crystal; symmetry; case; functional; remark; result
cubic HfO₂ (111) slab model (space group P4̄3m, 5 cation layers, no substrate); -; in-plane lattice relaxed, with areas as cut, bare, held to its symmetry; r2SCAN+rVV10; "not checked against measurements; keeps its phase only while its symmetry is held"; "mean bond distance from O to its 3 nearest-neighbor cations at the surface where the vacuum level is lower 2.17 Å; mean Bader partial charge of O with cation coordination number 3 at the lower-vacuum-level termination -1.34 e; mean bond distance from O to its 4 nearest-neighbor cations at the surface where the vacuum level is lower 2.19 Å; mean Bader partial charge of O with cation coordination number 4 at the lower-vacuum-level termination -1.35 e"
bare Si(100), with buckled dimers (p(2×2)); -; "C atom (in C6H15O3Si; bonded to 2 H, O and C; one of 2 alike) of reacted Si(OEt)4 (split into C6H15O3Si (on Si) and C2H5O (on Si)), coverage 0.85 per nm²"; r2SCAN ΔSCF on r2SCAN+rVV10 geometries; "not checked against measurements; other products may be lower; less sure, as electrons probably drifted into a level that the hole pulls down"; "core-level C 1s binding-energy shift (relative to C bonded to 2 H, O and C in gaseous Si(OEt)4) 0.89 eV; final-state (screening) part of the C 1s shift (relative to C bonded to 2 H, O and C in gaseous Si(OEt)4) -1.00 eV"
underdense amorphous InGaZnO₄ of density 5.53 g/cm³; -; "In atom (neighbours O at 2.06, 2.10, 2.13, 2.14 and 2.40 Å; nearest metal Ga at 3.22 Å), defect-free, quenched sample 6"; r2SCAN; "not checked against measurements; a learned potential made the glass"; initial-state In 1s core-level binding energy shift relative to the In average in the defect-free film 0.08 eV
interstitial carbon impurity at an asymmetric coincidence boundary (Σ33, 33.6°) with (2̄ 1̄3 5)/(3̄ 3̄ 2) planes in bcc molybdenum; -; site ranked 56 of 76 from the most stable by a learned potential, 0.72 solute atoms per nm²; r2SCAN + Landauer transport; this method missed its lab check on pure metals' clean boundaries; "excess specific resistance relative to the clean boundary 0.037 fΩ m²; specific resistance 0.875 fΩ m²; mean probability of electron backscattering into the (2̄ 1̄3 5) grain for incidence from that grain 51.9 %; mean probability of electron backscattering into the (3̄ 3̄ 2) grain for incidence from that grain 51.2 %; specific Landauer conductance (per unit area) 0.5886 ×10¹⁵ S/m²"
amorphous Si₄₄N₆₂H₂₆ (a model of SiN:H at 20 at.% H concentration); -; one CH4 molecule, at one cell's lowest site, centred 2.72 Å from the nearest atom of the undisturbed glass, closest contact H to H 2.21 Å; r2SCAN on r2SCAN+rVV10 geometries; "not checked against measurements; the glass is a bond-switching model"; incorporation energy E_inc (free-gas reference, negative means bound) -0.17 eV
NbSi2; P6222; randomly placed Si vacancies, 5.8 per 100 lattice sites, or 9% of the Si sites; LDA on PBEsol geometries; -; DOS at E_F 0.39 states/(eV atom)
diamond-cubic Ge; -; Zn interstitial defect; r2SCAN with HSE06 band edges; "an unsure finite-size correction; a lower state may be missing; this method missed its lab check on levels"; "zero-phonon line for electron capture in charge state +1 0.39 eV; d_FC (electron capture, initial charge state +1) 0.06 eV; emission bandwidth at room temperature for electron capture by a center of charge +1 0.13 eV"
interstitial C at the Σ5 symmetric tilt grain boundary (310)[001] in NiSi₂ with the fluorite (CaF2) structure; -; most stable interstitial site, one solute atom per 0.92 nm²; r2SCAN; not checked against measurements; E_seg relative to a bulk NiSi₂ interstitial site (negative = bound) -2.35 eV